First-principles data

trigonal Cr2Os6C (P-3m1) by DFT-r2SCAN → formation energy 0.03 eV/atom
cubic BAs (F-43m) by r2SCAN+rVV10 → Debye mean of the sound speeds 5.61 km/s, highest sound speed in any direction 8.24 km/s, lowest sound speed in any direction 4.61 km/s, acoustic impedance of a polycrystal 41.4 MRayl, least lattice thermal conductivity at 300 K by Cahill's model 1.36 W/(m K)
monoclinic K4AgPO4 (P21/m), carriers: holes by DFT-HSE06 → hole mass in HSE06, in the lightest direction 0.65 mₑ, hole mass in HSE06, in the heaviest direction 6.98 mₑ, assured density-of-states mass of the holes in HSE06 1.45 mₑ, complexity factor of the holes in HSE06 1.4, assured complexity factor of the holes in HSE06 1.4
Y3SnN (Pm-3m) by DFT-r2SCAN → bulk modulus 95 GPa